Zr3C2N (P6322, No. 182) | r2SCAN meta-GGA (remark: doubtful: it includes the strain energy of another functional's geometry) | ΔH_mix relative to ZrN (P63/mmc) and ZrC (P63/mmc) 12.13 meV atom⁻¹